Computed values

Task: estimate the MS-B86bl result for orthorhombic Al3P2As in Pmn2_1, orthorhombic.
Answer: theoretical E_g (direct) 1.591 eV